Simulation summary

La3GaP4 (space group Pmn2_1, #31)
functional: r2SCAN+rVV10
formation energy: -1.44 eV/atom

dibismuth triselenide (space group Pnnm, #58)
functional: r2SCAN+rVV10
formation energy: -0.36 eV/atom
expt.: Bi2Se3 (R-3m): formation enthalpy = -33.45 kcal/mol (298 K, thermochemical measurement)